{"formula": "Nb2Ta3", "sg": "C2/m", "xc": "r²SCAN+SOC", "density of electronic states g(E) within roughly 0.2 eV on either side of the Fermi level [states/eV per atom]": 1.349}